First-principles data

Formula  System  Method  Remark  Result
body-centered cubic niobium  P_Nb  PBEsol  this method missed its lab check  one third of the trace of the isotropic elastic dipole tensor, Tr(P)/3 (positive if the defect expands the lattice) -7.9 eV
cubic gallium phosphide  Ru_i, in the lowest-lying minimum on its diffusion path  r2SCAN  not checked against measurements  isotropic elastic dipole in charge state 0 (positive for lattice expansion) 4.8 eV
cubic cadmium telluride  Ge_Cd, charge-state-specific ground-state geometry  HSE06  not checked against measurements  isotropic elastic dipole in charge state 0 (positive for lattice expansion) 1.8 eV